InGaZnO₄ in a low-density amorphous state at 5.24 g/cm³, In atom (bonded to 6 O; 3.42 Å from the defect) at an O vacancy holding two H (charge +2; as one H on metal and a hydroxyl; the missing O was bonded to 2 Ga and 1 Zn; nearest metals Ga at 1.9 Å, Ga at 1.9 Å, Zn at 2.6 Å, In at 3.6 Å and Ga at 3.8 Å) by DFT (r2SCAN) (remark: not checked against measurements; a learned potential made the glass; without the cell's charged background, about 0.2 eV higher per unit of positive charge; with the core hole its sign may differ) → initial-state In 1s core-level binding energy shift relative to the In average in the defect-free film -0.27 eV, initial-state indium 1s core-electron binding energy minus that of the same atom without the defect 0.13 eV